{"compound": "AlGa2Sc", "space_group": "No. 164", "system": "(0001) surface", "method": "r²SCAN", "work function [eV]": 4.3}
{"compound": "Zr2Be2I", "space_group": "P63/mmc", "system": "(0001) surface", "method": "r²SCAN", "work function [eV]": 3.6}
{"compound": "AlTc2Ti", "space_group": "No. 225", "system": "(110) surface", "method": "r²SCAN", "work function [eV]": 4.2}
{"compound": "Nb4TiS4", "space_group": "No. 87", "system": "(110) surface", "method": "r²SCAN", "work function [eV]": 3.5}
{"compound": "PtNi", "space_group": "No. 227", "system": "(100) surface", "method": "r²SCAN", "work function [eV]": 5.1}
{"compound": "Ga4Nb2Ca", "space_group": "No. 139", "system": "(112) surface", "method": "r²SCAN", "work function [eV]": 3.8}
{"compound": "C16 NiZr2", "space_group": "No. 140", "system": "(100) surface, NSP calculation", "method": "r²SCAN", "work function [eV]": 3.7}
{"compound": "Zn4Sb2Te3", "space_group": "No. 141", "system": "(101) surface", "method": "r²SCAN+rVV10", "work function [eV]": 4.9}